Computed values

When polar orthorhombic (Pca21) Hf0.5Zr0.5O2 with Si on 6.25% of the cation sites ((111) film at -2% biaxial strain, one quasi-random Hf15Zr15Si2O64 cell, uniform polarization reversal through the tetragonal structure) is calculated with HSE06 on r2SCAN+rVV10 geometries (remark: not checked against measurements; the path passes a structure below both polar states; the tetragonal structure is distorted), the switching barrier is 4.3 meV per formula unit. We ran RPBE ΔSCF on r2SCAN+rVV10 geometries on a surface Al atom (bonded to 7 Al, and to O of the adsorbate; 0.3 Å above the adsorbate-free surface's top heavy atom) beside intact adsorbed acetylacetone (enol) on bare Al(111) surface (adsorbate coverage of 0.91 per nm²) (remark: its lab check passed, but had no case like this) and found that its core-level Al 2p3/2 binding energy (from the Fermi level, calibrated to one measured line) is 73.14 eV and its core-level Al 2p3/2 binding-energy shift (relative to the substrate's own line) is 0.49 eV.